Calculated properties

Ti₅Cu₃ (space group P4/mmm)
functional: r2SCAN meta-GGA
compression modulus: 134 GPa

NaBa₇Ta₁₆O₄₈ (space group P3̄1m)
functional: r²SCANh
mean atomic volume: 15.5 Å^3/atom

Fe₄(P₄O₁₃)(PO₄)(P₂O₇) (space group P1̄)
functional: r²SCAN+U
remark: the magnetic order is undecided
magnetization M: 0.14 Bohr magnetons per atom

TaPt4 (space group I4/m)
functional: r²SCAN+rVV10
magnetization M: 0.00 Bohr magnetons per atom

MgHgCd₂S₄ (space group I4̄2m)
functional: HSE06+D3
computed min. direct gap: 2.29 eV
computed band-gap energy (incl. SOC): 2.28 eV
crystal density: 5.03 g/cm³
decomposition energy ΔE_d (compound minus competing phases): 34 meV per atom

Sr₇Cu₈MnO₁₆ (space group I4̄m2)
functional: r²SCAN+U
crystal density: 5.76 g/cm³
decomposition energy ΔE_d (compound minus competing phases): 80 meV per atom

ZrGe16Si15S48 (space group P1)
functional: HSE06 hybrid DFT
computed band-gap energy (incl. SOC): 2.63 eV

Ba₂PO₃N (space group Pnma), substitutional F impurity at the O site (F_{O})
functional: the study of a defect in HSE06 (with r²SCAN's lattice and size correction)
defect acceptor charge transition level (CTL) relative to E_V from the HSE06 hybrid functional: 2.99 eV
HSE06 trap depth of the deepest defect level, relative to the nearest band edge: 1.90 eV
HSE06 fluorine donor ionization energy: 1.90 eV

ZnAlON (space group Pmc21)
functional: TASK
computed E_g: 3.31 eV

Sc₄AgZn₃ (space group P4/mmm)
functional: r2SCAN meta-GGA
magnetization M: 0.00 Bohr magnetons per atom

Cs₁₆MgHg₇I₈Br₂₄ (space group Cm), (100) surface
functional: r2SCAN meta-GGA
surface energy γ: 0.09 J/m²

FeNi₁₂Si₃ (space group P4/mmm)
functional: r2SCAN meta-GGA
crystal density: 8.33 g/cm³
decomposition energy ΔE_d (compound minus competing phases): 12 meV per atom
crystal binding energy relative to isolated atoms: 5.00 eV per atom
total DOS at the Fermi energy: 0.51 per eV per atom